DFT results

DFT-PBE run on La2Fe13Si4 in C2/m, No. 12 finished: theoretical VBM–CBM gap = 0.00 eV
HSEsol run on Ca2PdN2 in Immm, No. 71 finished: theoretical minimum vertical gap between the valence and conduction bands = 2.07 eV, theoretical density = 5.37 g/cm3, energy relative to competing phases = 178 meV per atom